rev-vdW-DF2 run on cyclo[CCCHCHCHCH]* → CCHCHCHCHC* on Ru(0001) (remark: this method missed its lab check) finished: activation barrier relative to the adsorbed reactant = 0.79 eV
RPBE//rev-vdW-DF2 run on the reaction Ni(iPr-dad)* → Ni* + iPr-dad* on Ni/Si-terminated NiSi(111), iPr-dad: 1,4-diisopropyl-1,4-diazabutadiene (remark: the barrier may be too low, as DFT didn't follow the whole path; the barrier may be far too high, as the path may not begin at the reactant's lowest pose) finished: activation barrier relative to the adsorbed reactant = 0.79 eV
optB88-vdW//rev-vdW-DF2 run on CH3C(CH)NCHC* → CH3C(CH)N* + CHC* on Si-terminated CoSi2(111) (remark: the same calculation in rev-vdW-DF2 missed its lab check) finished: activation barrier relative to the adsorbed reactant = 1.35 eV
optB88-vdW//rev-vdW-DF2 run on the reaction CO2* → CO* + O* on Co(0001) (remark: the same calculation in rev-vdW-DF2 missed its lab check) finished: activation barrier relative to the adsorbed reactant = 0.27 eV, transition-state energy referenced to the vapor-phase reactant = 0.06 eV
rev-vdW-DF2 run on the reaction CHC(O)O* → CC(O)O* + H* on Mo(110) (remark: this method missed its lab check) finished: activation barrier relative to the adsorbed reactant = 0.76 eV
r²SCAN+rVV10//rev-vdW-DF2 run on the reaction Ta(N(CH3)2)5(NH2)* → Ta(N(CH3)2)5(NH)* + H* on N-terminated ε-TaN(10-11) (remark: the same calculation in rev-vdW-DF2 missed its lab check) finished: activation barrier relative to the adsorbed reactant = 0.91 eV
optB88-vdW//rev-vdW-DF2 run on decomposition of surface-bound CH2CNHCH to surface-bound CH2CNHC and hydrogen adatom on Rh(111) (remark: the same calculation in rev-vdW-DF2 missed its lab check) finished: activation barrier relative to the adsorbed reactant = 0.92 eV
r²SCAN+rVV10//rev-vdW-DF2 run on CH3CHCH_ad → CH3CCH_ad + H_ad on the (010) facet of ScSi terminated by both Sc and Si (axis lengths c < a < b) (remark: the same calculation in rev-vdW-DF2 missed its lab check; the program warned about an electronic state) finished: activation barrier relative to the adsorbed reactant = 1.30 eV
r²SCAN+rVV10//rev-vdW-DF2 run on SiClCH3* → SiCH3* + Cl* on the Si-terminated NbSi2(10-12) surface (remark: the same calculation in rev-vdW-DF2 missed its lab check; only an estimate, as no saddle converged) finished: activation barrier relative to the adsorbed reactant = 0.26 eV
r²SCAN+rVV10//rev-vdW-DF2 run on surface decomposition of MoOI* to MoI* + O* on the Si termination of tetragonal-phase MoSi2(112) (remark: the same calculation in rev-vdW-DF2 missed its lab check) finished: activation barrier relative to the adsorbed reactant = 1.14 eV
rev-vdW-DF2 run on the reaction SiH2N(C(CH3)(NCH3))(CH3)* → Me-amd* + SiH2* on Ir(111), Me-amd: N,N'-dimethylacetamidinate (remark: this method missed its lab check) finished: activation barrier relative to the adsorbed reactant = 0.95 eV
rev-vdW-DF2 run on reaction Al(Me-amd)(CH3)* → Al(CH3)* + Me-amd* on Al-terminated RuAl(100), Me-amd: N,N'-dimethylacetamidinate (remark: this method missed its lab check) finished: activation barrier relative to the adsorbed reactant = 0.66 eV
RPBE//rev-vdW-DF2 run on elementary step SiF2CH3* → SiFCH3* + F* on the Si-terminated (011) surface of IrSi (axes b < a < c) finished: activation barrier relative to the adsorbed reactant = 0.11 eV
RPBE//rev-vdW-DF2 run on the reaction SiH2Cl2* → SiH2Cl* + Cl* on Si-terminated PtSi(011) (axes b < a < c) (remark: the reactant is unbound in this method, so this means little) finished: activation barrier relative to the adsorbed reactant = 0.67 eV
optB88-vdW//rev-vdW-DF2 run on the reaction SiCl4* → SiCl3* + Cl* on Si/Ti-terminated C54-TiSi2(131) (axes a < b < c) (remark: the same calculation in rev-vdW-DF2 missed its lab check) finished: activation barrier relative to the adsorbed reactant = 0.10 eV, transition-state energy referenced to the vapor-phase reactant = -0.79 eV
optB88-vdW//rev-vdW-DF2 run on CHCHC* → CHC* + CH* on Co/Si-terminated CoSi(100) (remark: the same calculation in rev-vdW-DF2 missed its lab check) finished: activation barrier relative to the adsorbed reactant = 1.74 eV